Simulation summary

At the r2SCAN + a Boltzmann size-effect model level, monoclinic cobalt monogermanide (J ∥ [001] on (010), single crystal, Fuchs-Sondheimer-type diffuse surfaces with p = 0) (remark: not checked against measurements; its bulk resistivity comes from a calculation that missed its lab check) shows a resistivity of a 5 nm wide square wire at 295 K of 71.3 micro-ohm cm, a resistivity of a 10 nm wide square wire at 295 K of 55.4 micro-ohm cm and a resistivity of a 20 nm wide square wire at 295 K of 46.4 micro-ohm cm.